Calculated properties

When RbThBS4 [P21/m, #11] is calculated with DFT (r2SCAN), the electron mass (along b) is 1.5 m_e, the electron mass (along a) is 3.1 m_e and the electron mass (normal to the ab plane) is 11 m_e. We ran r²SCAN+rVV10 on Na2TlInCl6 [R3, #146] and found that its electron mass (in the ab plane) is 2.9 m_e and its electron mass (along c) is 2.3 m_e.